First-principles data

At the LAK on r²SCAN geometries level, a Zn atom (bonded to 3 O; 3.13 Å from the defect) at an O vacancy (charge +2; the missing O was bonded to 1 Ga and 3 Zn; nearest metals Ga at 2.3 Å, Zn at 2.6 Å, Zn at 3.1 Å, Zn at 3.5 Å and Ga at 3.6 Å) in low-density non-crystalline InGaZnO4 (mass density 5.53 g/cm³) (remark: such values missed their lab check; a learned potential made the glass) shows a zinc-67 quadrupolar coupling C_Q of 49.4 MHz.